Simulation summary

According to DFT-LDA, LaBiAl2O6 in P4/nbm (remark: doubtful: it includes the strain energy of another functional's geometry) has an energy relative to the I-42m order of 3.813 meV/atom.
According to MACE-MPA-0+D3(BJ) (machine-learned potential), CaZn3O4 in Fmm2 (I-4 order) has an energy relative to the I-42m order of 0.000 meV/atom.
According to SevenNet-0 (machine-learned potential), orthorhombic ordered Hf0.75Zr0.25O2 in Amm2 has an energy relative to the I-42m order of 0.582 meV/atom.
According to PBE+U, tetragonal Ti2PbSrO6 in P4/mmm (P4/mmm ordering, 33% unlike pairs) (remark: doubtful: it includes the strain energy of another functional's geometry) has an energy relative to the I-42m order of 1.184 meV/atom.